First-principles data

At the PBEsol level, chromium replacing zirconium (Cr_Zr) in rock-salt NZr (doped with 3.7% chromium) shows a density of states N(E) averaged over approximately EF ± 0.4 eV of 0.332 states/eV per atom, a spin polarization near EF of 3.59 %, a total spin magnetic moment of the cell of 2.168 Bohr magnetons and a largest single-site spin moment (m_max) of 2.118 Bohr magnetons.
At the r2SCAN+rVV10 level, a (001) slab of CoRh4V4 [I4/mmm, #139] (5.5 Å slab) shows a magnetic moment of 0.7 Bohr magnetons per atom.
At the r2SCAN level, bromine replacing tellurium (Br_Te) in B3 BeTe (1-in-27 replacement) (remark: doubtful) shows a substitution energy E_sub of 1.6 eV.
At the PET-MAD-S 1.6 (machine-learned potential) level, the (101) surface of AuAl [I4/mcm] (10.5 Å film) shows a surface formation energy of 1.0 J/m2.
According to LDA, the (10-10) surface of CdCN2 [R-3m] (5.1 Å film) has a theoretical Eg of 0.0 eV.
According to r2SCAN+D3(BJ), a two-dimensional crystal of ReS3SeW [Cm, #8] (2-layer slab) (remark: doubtful) has a work function of 4.1 eV.
According to r2SCAN+D3(BJ), copper replacing silicon (Cu_Si) (site 1 of 2) in O2Si [C2/c, #15] (1-in-12 replacement) has a substitution energy E_sub of 10.9 eV.
At the PBE0-1/3 level, a neutral niobium vacancy (V_Nb) in Na3NbS2Se2 [Fmm2, #42] (supercell size: 32 atoms) shows a theoretical largest eigenvalue gap in the neighborhood of the Fermi level of 2.598 eV, a theoretical ε(lowest unoccupied) − ε(highest occupied) of 2.598 eV, a total spin magnetic moment of the cell of 1 Bohr magnetons and a largest single-site spin moment (m_max) of 0.488 Bohr magnetons.